aqueous equilibrium [ZrCl(OH)(H2O)6]²⁺ + Cl⁻ + H⁺ ⇌ [ZrCl2(H2O)6]²⁺ + H2O
functional: ωB97M-V/C-PCM//B3LYP-D4 with no outer waters and a literature proton hydration energy
remark: not checked against measurements, and ωB97M-V/SMD's mean absolute error on binding constants is 8.1 log units
logarithm of the equilibrium constant (log_10 K) at 25 °C: -5.2

amorphous Ga-Zn oxide (Ga:Zn = 2:1), O atom (bonded to 2 Ga and 1 Zn; 3.21 Å from the defect) at an O vacancy (charge 0; the missing O was bonded to 3 Ga; nearest metals Ga at 1.4 Å, Ga at 1.6 Å, Ga at 2.3 Å, Ga at 3.4 Å and Zn at 3.4 Å)
functional: r²SCAN
remark: such values missed their lab check; a learned potential made the glass
¹⁷O C_Q: 5.72 MHz
asymmetry η_Q of the quadrupole coupling tensor: 0.67

amorphous 4:2:3 indium-gallium-zinc oxide, O atom (neighbours In at 2.12 Å (which has 6 O), In at 2.14 Å (6 O), In at 2.18 Å (6 O); 2.84 Å from the defect) at an O vacancy (charge +1; the missing O was bonded to 2 In and 1 Ga; nearest metals Ga at 1.7 Å, In at 2.0 Å, In at 2.1 Å, In at 3.1 Å and Ga at 3.2 Å)
functional: r²SCAN
remark: a learned potential made the glass; this form is never the stable one in HSE06
integrated s spin density within the atom's PAW sphere: 0.005 electrons
n_p↑ − n_p↓ within the atomic PAW sphere: 0.043 electrons

PtAl [P213], freestanding 1.71 nm (100) film, 14-atomic-layer slab, Al/Pt termination on both sides, each cleaved 0.92 Å above the next Al/Pt layer, in-plane current along the less conductive <100> direction at 300 K
functional: r²SCAN
remark: not checked against measurements
conductance per unit width in the ballistic limit (Fermi energy shifted by -0.2 eV): 4.80 G₀/nm
conductance per unit width in the ballistic limit (Fermi energy shifted by -0.1 eV): 4.15 G₀/nm
conductance per unit width in the ballistic limit (Fermi energy shifted by +0.1 eV): 5.58 G₀/nm
conductance per unit width in the ballistic limit (Fermi energy shifted by +0.2 eV): 6.32 G₀/nm

gaseous AlPhCl⁻, singlet, anion of: chloro(phenyl)aluminium
functional: ωB97X-D3(BJ)
center-to-ligand Al-C separation: 2.059 angstrom
r(Al-Cl): 2.287 angstrom
angle C-Al-Cl: 97 deg

H-saturated Si(100)-(2×1) dimer surface, one H per dimer atom, reaction Si-H* + SiH2(NEt2)2 → Si-SiH2(NEt2)* + HNEt2 (ligand exchange on a hydrogen-ended surface), A = 1.18 nm² per surface cell
functional: rev-vdW-DF2//r2SCAN+rVV10
remark: not checked against measurements; a higher saddle may lie on the way; a lower path may exist; crowded by its periodic images; the saddle covers only part of the step; the saddle may be that of another motion
activation barrier from the adsorbed state: 0.93 eV
transition state energy with respect to the isolated reactants: 0.31 eV
max(E_j − E_i) over all states i and later states j of the reaction path, including the desorbed state: 0.93 eV

α-quartz SiO2(0001) with 9.7 geminal silanols per nm², recoil ejection of OH from the surface, COM kick to OH along the outward normal, 1 O-Si bond to slab, group's O at depth 0.01 Å from topmost atom, A_cell = 1.44 nm², T = 0 K
functional: HSE06 on r2SCAN geometries
remark: not checked against measurements
neutral OH removal energy at frozen geometry: 6.30 eV

amorphous HfO2 with 6.7 OH per nm², MoCl5 adsorbed on a full inhibitor layer of bis(dimethylamino)dimethylsilane (bound by SiMe2(NMe2)2 + H* → SiC4H12N* + C2H7N; 1.7 per nm²), 1.19 nm² cell, gas at 10 Pa
functional: transition-state theory on optB88-vdW//r2SCAN+rVV10
remark: not checked against measurements; one patch of a glass that a learned potential made; with estimated vibrations
log10 θ_eq of the intact molecule at 400 °C, neglecting reactions: -6.8

CuAu-ordered Ga0.5Al0.5As, Ge_As defect, chemically ordered alloy
functional: HSE
remark: may be too deep; not checked against measurements
acceptor ionization energy (0/−): 0.26 eV
E_c − ε(0/−): 1.58 eV

the gas-phase ion-pair formation e⁻ + Sn(NHMe)(NEtMe) → Sn(NEtMe)⁻ + NHMe⁺ (rearranged) + e⁻
functional: PBE0-D3(BJ)//ωB97X-D3(BJ)
remark: not checked against measurements
0 K thermochemical threshold energy: 8.15 eV

slab model of the orthorhombic Pca21 ZrO2 (011) surface (free-standing, 8 cation layers), NH-for-O substitution on both sides, 1 per side per 38 Å² cell, polar c-axis, sides named by the as-cut polarization direction
functional: HSE06 on r2SCAN+rVV10 geometries
remark: not checked against measurements
polymorph energy of the bulk from which the slab was cut, measured from the monoclinic (P21/c) bulk: 62.7 meV per cation

the reaction MoCp2Cl2* + Zn* → MoCp2Cl* + ZnCl* on Mo(110)
functional: rev-vdW-DF2
remark: this method puts whole depositions too far uphill
energy of reaction with all species adsorbed separately: -2.65 eV

Cu2O(100) with 5.6 bridging OH per nm² (a model of copper's native oxide), reaction O-H* + Hf(NMe2)4 → O-Hf(NMe2)3* + HNMe2 (Hf(NMe2)4 = tetrakis(dimethylamido)hafnium) at a full inhibitor layer of bis(dimethylamino)dimethylsilane (bound by SiMe2(NMe2)2 + H* → SiC4H12N* + C2H7N; 1.4 per nm²), 1.43 nm² cell
functional: r2SCAN+rVV10
remark: an unconfirmed saddle
Bader atomic charge of the O atom taking part in the reaction, at the transition state: -1.23 e
Bader atomic charge of the H atom taking part in the reaction, at the transition state: 0.58 e
Bader atomic charge of the Hf atom taking part in the reaction, at the transition state: 2.44 e
Bader atomic charge of the N atom taking part in the reaction, at the transition state: -1.27 e

reaction cyclo[CH(Si)CHCHCHCH]* → (Cp)* + Si* on Ru/Si-terminated CsCl-type RuSi(110)
functional: RPBE//rev-vdW-DF2
remark: not checked against measurements
energy of reaction with all species adsorbed separately: 0.32 eV

pristine GaN(10-10), recoil ejection of N from the surface, kick 25° from the outward normal at a random open azimuth to the N atom, which has 3 N-Ga bonds to the surface and is outermost, 0.99 nm² cell at 0 K
functional: r2SCAN+rVV10 on r2SCAN geometries
remark: not checked against measurements
E_removal (neutral N to infinite separation, unrelaxed): 6.99 eV

gas-phase dissociative ionization e⁻ + RhCp(CNMe) → Rh(CNMe)⁺ + Cp + 2 e⁻, CNMe: methyl isocyanide
functional: r2SCAN-D4//ωB97X-D3(BJ)
remark: not checked against measurements; a ground state's spin is unsure
0 K thermochemical threshold energy: 9.73 eV

Al3Ta [I4/mmm], Al vacancy, D022 structure
functional: GGA-PBEsol
remark: the same calculation in r2SCAN missed its lab check on diffusion in compounds
effective energy of formation of the defect at 300 °C, stoichiometric crystal: 1.60 eV

Ga2O3 (gallia) [C2/m], β-Ga2O3 structure, b < c < a, β = 104°, uniaxial tensile stress along [010]
functional: RPBE
remark: not checked against measurements; in r2SCAN an instability sets in before the peak
ε_eng at peak tensile stress: 15 %

the second transition state in the aqueous cleavage of the Si-C bond of Si(OSiH3)2(OH)-CH3 (a cluster model of a low-k organosilicate) by HF, 3 further explicit waters, etchant at 1 mol/L, associative path; at this point: Si-C breaks and H transfer
functional: ωB97M-V/SMD//B3LYP-D4
Wiberg bond index of the Si–C bond to the leaving group: 0.44
net atomic charge of the silicon centre from intrinsic atomic orbitals: 1.87 e
partial charge on the leaving carbon from intrinsic atomic orbital analysis: -0.87 e

reaction Ni(iPr-amd)2* → Ni(CH3CH(CH3)NC(CH2)NCH(CH3)CH3)(iPr-amd)* + H* on Ni/Si-terminated NiSi(111), iPr-amd: N,N'-diisopropylacetamidinate
functional: optB88-vdW//rev-vdW-DF2
remark: this method puts whole depositions too far uphill
energy of reaction with all species adsorbed separately: -1.11 eV

amorphous In-Ga-Zn oxide (In:Ga:Zn = 1:3:6), O atom (neighbours Ga at 1.88 Å (which has 4 O), Zn at 1.93 Å (4 O), Zn at 1.96 Å (4 O)), defect-free, quenched sample 3, 1 eV broadening, energy scale calibrated to ZnO's measured peak
functional: r2SCAN with a full core hole
remark: not checked against measurements; a learned potential made the glass
O K-edge peak absorption cross section (single peak): 1.15 Mb

interstitial F in amorphous Ga-Zn oxide (Ga:Zn = 1:1), at a site where it rests at charge -1 as a fluoride ion, with F bonded to Zn at 1.96 Å, Ga at 1.98 Å, Zn at 2.22 Å, Fermi level at the conduction band minimum, against ½F2
functional: r²SCAN
remark: a learned potential made the glass; not checked against measurements; one site in one model
E_f (q = -1): -3.15 eV

simple cubic antimony, structure optimized with r2SCAN
functional: r2SCAN + SOC + Boltzmann transport with a constant relaxation time
remark: the same calculation in r2SCAN missed its lab check on Hall coefficients for a constant mean free path; without dispersion, so weakly bound layers or chains may lie too far apart; the lattice has imaginary phonons at 295 K in one or more functionals
ordinary R_H (295 K, B → 0): 0.213 ×10⁻¹⁰ m³/C

hydroxylated α-Al2O3(0001) (15.3 bridging OH/nm²), band of the O-H stretch of hydrogen-bonded OH bonded to two Al (the 3rd highest in wavenumber of 3 such; one mode per cell) at the reacting site after the step O-H* + SiMe3Cl → O-SiMe3* + HCl, in-plane cell area of 1.4 nm²
functional: HSE06-D3(BJ)
remark: the product may have lower forms
average length of the stretching bonds: 0.959 angstrom